1. α-quartz SiO2 in P3221, Hf on Si's site next to Sn on Si's site, charge -1, spin 1/2, about C1 symmetry, nucleus: Si with 4 O at 1.59 to 1.64 Å, 3.03 Å from the atom with the most spin: r²SCAN on HSE06 geometries (remark: a lower, rearranged state exists; the isotropic part lacks core polarization) isotropic ²⁹Si hyperfine parameter A_iso 6.96 MHz, axial component b of the ²⁹Si hyperfine tensor (A∥ = a + 2b) -0.51 MHz
2. Ir_Ti point defect 1.3 Å beneath the Al-terminated (110) surface of γ-TiAl, 4-atom cell indexing: rev-vdW-DF2 h_Ir above the clean-surface top atomic plane -1.40 Å, Ir off-centering distance 0.09 Å, shortest Ir–Ti distance 2.66 Å, shortest Ir–Al distance 2.68 Å, Bader charge on Ir -3.05 e, maximum displacement of the host atoms 0.16 Å
3. a-In–Ga–Zn–O with cation ratio In:Ga:Zn = 3:2:1, Ga atom (bonded to 4 O and 1 H; to 5 O without the defect; 1.87 Å from the defect) at an O vacancy holding two H (charge 0; as two H on metals; the missing O was bonded to 3 In and 1 Ga; nearest metals In at 2.1 Å, Ga at 2.2 Å, In at 2.4 Å, In at 2.4 Å and Ga at 3.7 Å): r2SCAN meta-GGA (remark: such values missed their lab check; a learned potential made the glass) gallium-71 quadrupolar coupling C_Q 19.5 MHz, quadrupolar asymmetry 0.46
4. amorphous HfO₂ bearing 6.7 fluorine atoms per square nanometer, C atom (in CHO2; bonded to H and 2 O) of reacted HCOOH (split into CHO2 (on Hf) and H (on O)), coverage 0.84 × 10¹⁴ cm⁻²: r²SCAN on r²SCAN+rVV10 geometries (remark: one small patch, and a learned potential made the glass; the surface is metastable, as it has a lower form; other products may be lower; less sure, as electrons probably drifted into a level that the hole pulls down) Bader charge on C in the core-hole state, including the charge of the hole 0.51 e, Bader electrons gained by the adsorbate upon core-hole creation (overestimates the charge transfer) 0.26
5. clean (110) surface of molybdenum, band of the umbrella of CH3 bonded to Mo and Si (mixed with the antisymmetric deformation of CH3 bonded to Mo and Si; 3 modes per cell) at the reacting site before the step Cl* + SiMe3* → SiMe3Cl (earlier: SiMe3Cl dissociates at its bond to Cl), 1.1 nm² supercell: r²SCAN+rVV10 (remark: such values missed their lab check in r2SCAN+rVV10) harmonic frequency ω of the band's lowest-frequency mode 1316 cm^-1, harmonic wavenumber of the highest mode in the band 1342 cm^-1
6. a-In–Ga–Zn–O with cation ratio In:Ga:Zn = 1:3:2, Ga atom (bonded to 4 O at 1.82 to 1.91 Å), undefected host, quenched structure no. 6: HSE06 on r²SCAN geometries (remark: such values missed their lab check; a learned potential made the glass) gallium-71 quadrupolar coupling C_Q 18.0 MHz
7. hydroxylated ZrO₂ (monoclinic) (001), 7.5 bridging OH/nm^2, reaction O-H* + Ta(NMe2)5 → O-Ta(NMe2)4* + HNMe2 (first ligand exchange), surface cell area 1.07 nm²: ωB97M-V//r²SCAN+rVV10 (remark: not checked against measurements) pre-reaction adsorption energy, negative when bound -1.31 eV, energy of reaction between isolated reactants and isolated products -0.70 eV, best-site reaction energy including product desorption, from separated reactants to separated products (best of the sites found) -1.97 eV, reaction energy ΔE, separated reactants → adsorbed products (before desorption) -1.84 eV, energy cost of desorbing the gaseous product from the surface 1.15 eV
8. cubic Nb in Im3̄m, free-standing wire, 1.54 nm across and running along [110],, 48 atoms/cell: PBEsol on rescaled r²SCAN geometries (remark: functionals differ widely on its moments; its moments gain little, and may vanish with more k-points) g(E_F), electronic density of states per atom at the Fermi level 1.36 states/(eV atom)
9. amorphous oxide of In and Zn in the atomic ratio 1:2, Zn atom (bonded to 4 O at 1.94 to 2.08 Å), undefected host, quenched structure no. 7: HSE06 on r²SCAN geometries (remark: such values missed their lab check; a learned potential made the glass) ⁶⁷Zn C_Q 18.2 MHz
10. reaction Co(acac)2* → Co(CH3C(O)CHC(CH2)O)(acac)* + H* on Si-terminated CoSi2(111) precovered with 8.1 H per nm², 1.49 nm² cell, acac: acetylacetonate: harmonic transition-state theory on RPBE//rev-vdW-DF2 (remark: the layer has a lower arrangement that the search missed; may be too fast, as any rise to the separated fragments isn't counted) log10 of the reactive sticking coefficient at 300 °C, neglecting site blocking by the layer -17.1
11. H/GaN(0001̄), reaction SiH2Cl2(g) + H* → SiH2Cl* + HCl(g) (exchange with a surface group; the molecule's Cl atom bonds to the surface group's H atom, and the rest of the molecule stays on the surface) at a surface N atom, three-quarters of the surface atoms H-terminated, A = 1.05 nm² per cell: ωB97M-V//r²SCAN+rVV10 (remark: not checked against measurements) pre-reaction adsorption energy, negative when bound -1.75 eV, energy of reaction between isolated reactants and isolated products 0.20 eV
12. H-passivated Si₀.₅Ge₀.₅(100)-2×1 (one H on every dimer atom) after an uptake of 0.8 HCl/nm², recoil ejection of SiCl from the surface, SiCl launched outward along the surface normal as a whole with 8.763 eV, one trajectory, 1 Si-Si and 2 Si-Ge bonds to the substrate, Si 1.93 Å under the highest atom, 1.22 nm² surface cell, 0 K: r²SCAN molecular dynamics maximum attractive force on the departing SiCl 4.32 eV/Å, SiCl displacement along the outward normal at peak force 1.08 Å, off-normal angle of the SiCl trajectory as it gets clear of the surface 34 degrees, lateral center-of-mass kinetic energy of SiCl upon detachment from the surface 0.30 eV, E_kin (rot. + vib.) of the outgoing SiCl as it escapes the surface 0.45 eV, kinetic energy of the substrate when the SiCl group clears the surface 0.73 eV
13. subsurface interstitial Cl under the Mo/Si-terminated tetragonal MoSi2(110) surface, 1.9 Cl atoms/nm², most stable site 2.15 to 4.3 Å deep: rev-vdW-DF2 (remark: metastable, as a structure with a displaced host atom lies over 1 eV lower) maximum displacement of the host atoms 1.06 Å, lattice distortion energy of the host 5.67 eV
14. bare GaAs(110), N atom (bonded to 3 H, and to Ga of the surface) of intact adsorbed NH3, coverage 0.74 per nm²: r²SCAN+rVV10 N–H bond length 1.02 Å, length of the N-Ga bond to the substrate 2.10 Å, height above the topmost non-hydrogen atom of the adsorbate-free surface 1.2 Å
15. rock salt ZnO with S on 4.17% of the anion sites, Zn₄₈O₄₆S₂ supercell, cell shape and volume relaxed to zero stress: DFT (PBEsol) (remark: not checked against measurements) a-axis length 4.301 Å
16. cubic Y2O3 in Ia-3, Ge on Y's site next to interstitial O, charge 0, spin 1/2, on the Y site with 6 O at a mean 2.28 Å, about C1 symmetry, nucleus: O with 3 Y at 2.17 to 2.44 Å and 1 O at 2.19 Å, part of the defect and with the most spin: HSE06 hybrid DFT (remark: this charge is never the stable one) ¹⁷O hyperfine coupling (A_xx + A_yy + A_zz)/3 -47.1 MHz, uniaxial hyperfine constant b of the oxygen-17 nucleus (A∥ = a + 2b) -121 MHz, e²qQ/h for ¹⁷O -12.6 MHz, η_EFG 0.15, spin-up minus spin-down electron count in the atom's Voronoi cell 0.768 electrons, site-projected net spin of s character (PAW sphere) 0.011 electrons